DFT results

transition-state theory on r2SCAN+rVV10 gives the reaction O-H* + Hf(NMe2)4 → O-Hf(NMe2)3* + HNMe2 (Hf(NMe2)4 = tetrakis(dimethylamido)hafnium) at a full inhibitor layer of CF3C2H4SH (bound by CF3C2H4SH + OH* → C3H4SF3* + H2O; 3.3 per nm²) on amorphous HfO2 with 6.7 OH per nm² (1.19 nm² cell, gas at 10 Pa) (remark: not checked against measurements; an unconfirmed saddle; one patch of a glass that a learned potential made; the separated products may be too high; with estimated vibrations) a lg(r_net / s⁻¹) per site, competing pathways excluded, T = 150 °C of -6.3, a lg(r_net / s⁻¹) per site, competing pathways excluded, T = 250 °C of -6.6 and a lg(r_net / s⁻¹) per site, competing pathways excluded, T = 350 °C of -6.9.

r2SCAN+rVV10 predicts that the reaction Ru(chd)(CO)3 → Ru(chd)(CO)2* + CO* (Ru(chd)(CO)3 = tricarbonyl(1,3-cyclohexadiene)ruthenium) at a full inhibitor layer of trimethoxy(propyl)silane (bound by Si(nPr)(OMe)3 → SiC5H13O2* + CH3O*; 1.7 per nm²), less one molecule per cell, on TiN (100), bare (supercell area of 1.78 nm²) has a Bader charge of the reacting Ti atom at the transition state of 1.85 e, a Bader charge of the reacting Ru atom at the transition state of 0.66 e and a Bader charge of the reacting C atom at the transition state of 0.98 e.

transition-state theory on r2SCAN+rVV10 predicts that the reaction [C8H18O3P]H* + MoCl5 → [C8H18O3P]MoCl4* + HCl at a full inhibitor layer of octylphosphonic acid (bound by OctPO3H2 → PC8H18O3* + ½ H2; 5.4 per nm²) on bare (110) face of tungsten (lateral cell area 1.48 nm², under 10 Pa of gas) (remark: not checked against measurements; each molecule is taken to wait as the bound ion; from a constrained structure, not a true saddle; the adsorbed precursor is ionized, so this holds only at about one per cell; the final products' energy is unknown; with estimated vibrations) has a lg(r_net / s⁻¹) per site, competing pathways excluded, T = 250 °C of -19.0, a lg(r_net / s⁻¹) per site, competing pathways excluded, T = 400 °C of -13.4 and a lg(r_net / s⁻¹) per site, competing pathways excluded, T = 550 °C of -11.2.

HSE06-D3(BJ)//r2SCAN+rVV10 gives MoCl5 adsorbed on a full inhibitor layer of octylphosphonic acid (bound by OctPO3H2 + OH* → PC8H18O3* + H2O; 4.1 per nm²), less one molecule per cell, on amorphous SiO2 with 4.1 OH per nm² (1.45 nm² cell) (remark: not checked against measurements; one patch of a glass that a learned potential made; the reference layer relaxed to a lower form; the slab has a lower form) an E_ads of the molecule (negative = bound) of -0.87 eV.

optB88-vdW//r2SCAN+rVV10 predicts that the reaction Ru(EtCp)2 → C14H17Ru* + H* (by C-H scission; Ru(EtCp)2 = bis(ethylcyclopentadienyl)ruthenium) at a full inhibitor layer of butyltrihydroxysilane (bound by Si(nBu)(OH)3 → SiC4H11O3* + ½ H2; 5.4 per nm²), less one molecule per cell, on bare Cu(111) (1.48 nm² cell) (remark: not checked against measurements; a higher saddle may lie on the way; an unconfirmed saddle; the inhibitors move aside, over an unknown barrier; the reference layer relaxed to a lower form) has a transition-state level, with the zero of energy at the separated reactants of 2.33 eV, an activation barrier relative to the adsorbed state of 3.10 eV and a change in transition-state energy on inhibition, inhibited minus uninhibited, most favourable site on each surface of 2.15 eV.

transition-state theory on optB88-vdW//r2SCAN+rVV10 predicts that the reaction C3H7O* + H2 → iPrOH + H* at a full inhibitor layer of isopropanol (bound by iPrOH → C3H7O* + ½ H2; 3.8 per nm²) on bare (0001) face of ruthenium (lateral cell area 1.57 nm², under 10 Pa of gas) (remark: r2SCAN+rVV10 missed its lab check on layers' densities and losses; a lower path may exist; the adsorbed molecule has a nearly broken bond; the loss may only thin the layer) has a lg(r_net / s⁻¹) per site, competing pathways excluded, T = 150 °C of -1.5, a lg(r_net / s⁻¹) per site, competing pathways excluded, T = 250 °C of -0.7, a lg(r_net / s⁻¹) per site, competing pathways excluded, T = 350 °C of -0.1 and a lg(r_net / s⁻¹) per site, competing pathways excluded, T = 450 °C of 0.3.